Computed values

crystal  space group  functional  remark  result
C6H5BrN2  P21/c  r2SCAN+rVV10  -  elastic constant (C11) 16.4 GPa; elastic constant (C12) 8.4 GPa; elastic constant (C13) 9.7 GPa; elastic constant (C22) 24.0 GPa; elastic constant (C23) 14.4 GPa; elastic constant (C33) 30.1 GPa
Tb5S7  C2/m  DFT (r2SCAN)  -  interband ε2 (3 eV) 0.52; interband ε2 (5 eV) 7.8
Pb2In2Si2O9  Pna2_1  DFT (r2SCAN)  -  formation energy -2.21 eV per atom
AgAuI2Cl2  C2/c  r2SCAN+rVV10 shifted to the HSE06 gap  -  theoretical onset above band gap 0.18 eV; onset of direct absorption at 10 per μm 1.80 eV; direct absorption at 589 nm 47 per μm; efficiency of an ideal solar cell 0.5 μm thick by direct absorption 25.4 %
Sr2NiNpS5  Cmc2_1  DFT (r2SCAN)  -  electron mass (along b) 9.7 m_e; electron mass (along a) 11 m_e; electron mass (along c) 18 m_e
Sc4FeAu  C2/c  DFT (r2SCAN)  -  nearest neighbours (Sc–Fe) 2.57 Å; nearest neighbours (Sc–Au) 2.81 Å
CdSeO4·H2O  P21/c  hybrid DFT (HSE06)  -  theoretical band gap 4.67 eV
Ba3Pt2Au4  C2/m  DFT (r2SCAN)  -  colour CIELAB (L*) 68; colour CIELAB (a*) 1; colour CIELAB (b*) -4; colour CIELAB (C*) 4
ScFe3B2  P6/mmm  DFT (r2SCAN)  -  electrons per atom (filled shells, Sc 3d) 1.9; band centre from the Fermi level (filled shells, Sc 3d) -2.35 eV; electrons per atom (filled shells, Fe 3d) 6.8; band centre from the Fermi level (filled shells, Fe 3d) -2.82 eV; electrons per atom (filled shells, B 2p) 2.7; band centre from the Fermi level (filled shells, B 2p) -3.97 eV
CaZr2IrO8  Cmmm  DFT (r2SCAN)  -  nearest neighbours (Ir–O) 1.91 Å; nearest neighbours (Zr–O) 2.03 Å; nearest neighbours (Ca–O) 2.19 Å
Sc3Cu3GeSi2  P-62m  DFT (r2SCAN)  -  interband ε2 (3 eV) 17; interband ε2 (5 eV) 8.9
CuSn(SO4)2  P-1  DFT (r2SCAN)  -  net magnetic moment 0.00 μB per atom
Sr3MnTa2O9  P-3m1  hybrid DFT (HSE06)  -  theoretical least direct gap 3.06 eV; theoretical band gap with spin-orbit coupling 2.86 eV
Heusler Pd2TiSn  Fm-3m  DFT (r2SCAN)  -  nearest neighbours (Pd–Sn) 2.78 Å; nearest neighbours (Pd–Ti) 2.78 Å
Li5NI2  Immm  DFT (r2SCAN)  -  mean electron effective mass 0.44 electron masses
Zr2Cu3Zn  P6_3/mmc  DFT (r2SCAN)  -  magnetisation 0.26 T; spin polarisation at Fermi level 28 %
MgHf2Co2Ir2Al  P-4m2  DFT (r2SCAN)  -  bulk modulus 177 GPa
NbRuRhGa  I-4m2  DFT (r2SCAN)  -  states at the Fermi level per eV per atom of its element (Nb 4d) 0.34; states at the Fermi level per eV per atom of its element (Ru 4d) 0.32; states at the Fermi level per eV per atom of its element (Rh 4d) 0.29; states at the Fermi level per eV per atom of its element (Ga 4s) 0.014; states at the Fermi level per eV per atom of its element (Ga 4p) 0.14
CsTlRuCl6  P312  hybrid DFT (HSE06)  -  theoretical band gap 1.32 eV
Hf2Nb2Al3  P6/mmm  DFT (r2SCAN)  -  mean Bader charge (Hf) 0.93 e; mean Bader charge (Nb) -0.06 e; mean Bader charge (Al) -0.58 e
LiBC4O8  Pnma  DFT (r2SCAN)  -  shear modulus 13.7 GPa; Young's modulus 33.1 GPa; Poisson ratio 0.21; density 2.03 g/cm³; hydrostatic bulk modulus 18.7 GPa; universal anisotropy index 1.0
YCuTeS  P2_1/c  DFT (r2SCAN)  -  bulk over shear modulus 2.28; longitudinal sound speed 4.18 km/s; transverse sound speed 2.20 km/s; mean sound speed 2.46 km/s; Debye temperature 262 K; minimum lattice thermal conductivity 0.61 W/(m K)
TaPd4Pt4  I4/mmm  DFT (r2SCAN)  -  states at the Fermi level per eV per atom of its element (Ta 5d) 0.25; states at the Fermi level per eV per atom of its element (Pd 4d) 0.91; states at the Fermi level per eV per atom of its element (Pt 5d) 0.95
Sc3RuRh2Al3  P-62m  DFT (r2SCAN)  -  interband ε2 (0.5 eV) 70; interband ε2 (0.75 eV) 52; interband ε2 (1 eV) 31; interband ε2 (1.25 eV) 23; interband ε2 (1.5 eV) 16; interband ε2 (2 eV) 13
TbTeI  Pmmn  r2SCAN+rVV10  -  hole density of states mass 1.1 m_e; effective density of valence states at 300 K 3e+19 per cm³; distance to the next valence band 0.11 eV
K2B12F12·2H2O  P2_1/c  DFT (r2SCAN)  -  energy above hull 214 meV/atom; cohesive energy 5.00 eV/atom; density 2.13 g/cm³
Mg2Au6Ga  P4_2/mnm  DFT (r2SCAN)  -  bulk modulus 119 GPa
Ca2RuP4  Pbca  DFT (r2SCAN)  -  field gradient Vzz (Ca) 1.68 ×10²¹ V/m²; field gradient's asymmetry (Ca) 0.60; quadrupole coupling size (Ca) 1.66 MHz; highest NQR line (Ca) 0.342 MHz; field gradient Vzz (Ru) 12.0 ×10²¹ V/m²; field gradient's asymmetry (Ru) 0.14
RbIn2TiI6  P1  r2SCAN+U+rVV10  -  mean electron effective mass 8.40 electron masses
FeGeO3  C2/c  r2SCAN+U shifted to the HSE06 gap  -  theoretical onset above band gap 1.67 eV; onset of direct absorption at 10 per μm 4.93 eV; direct absorption at 589 nm 0.014 per μm; efficiency of an ideal solar cell 0.5 μm thick by direct absorption 2.4 %
K3Ho2YSe6  C2/m  r2SCAN+rVV10  4f levels left out  energy above hull 0.0 meV/atom; density 4.95 g/cm³
Li2BaBe4O6  P4/ncc  r2SCAN shifted to the HSE06 gap  -  refractive index at long wavelengths 1.74; electronic permittivity 3.03; refractive index at 589 nm 1.76; birefringence at long wavelengths 0.011; birefringence at 589 nm 0.011; Abbe number 68